A nearest-neighbor Ca(Ga)–Al(Ga) pair in alpha-gallium nitride (charge 0, spin 1/2, about C1 symmetry, nucleus: Ca with 4 N at 2.20 to 2.26 Å, part of the defect, 2.26 Å from the atom with the most spin) was studied in DD-PBE0 on HSE06 geometries (remark: the isotropic part lacks core polarization), where its isotropic hyperfine coupling constant a_iso of ⁴³Ca equals -5.84 MHz and its anisotropic ⁴³Ca hyperfine constant b (A∥ = a + 2b) equals -6.91 MHz.

A nearest-neighbor Ge(Al)–Ca(Al) pair in sapphire (alumina) (charge -1, spin 1/2, about C3 symmetry, nucleus: Ca with 6 O at 2.07 to 2.29 Å, part of the defect, 2.88 Å from the atom with the most spin) was studied in r²SCAN on HSE06 geometries (remark: this charge is never the stable one; the isotropic part lacks core polarization), where its isotropic hyperfine coupling constant a_iso of ⁴³Ca equals 0.81 MHz and its anisotropic ⁴³Ca hyperfine constant b (A∥ = a + 2b) equals -0.10 MHz.

Within DFT-HSE06, Ca on Ga's site next to Cl on O's site in beta-Ga2O3 (C2/m) (charge +2, spin 1, on the Ga site with 4 O at a mean 1.84 Å and the O site with 3 Ga at a mean 1.91 Å, about C1 symmetry, nucleus: Ca with 6 O at 2.11 to 2.58 Å and 1 Cl at 2.60 Å, part of the defect, 2.18 Å from the atom with the most spin) (remark: the isotropic part lacks core polarization) is found to have an isotropic hyperfine coupling constant a_iso of ⁴³Ca of -4.18 MHz and an anisotropic ⁴³Ca hyperfine constant b (A∥ = a + 2b) of -1.54 MHz.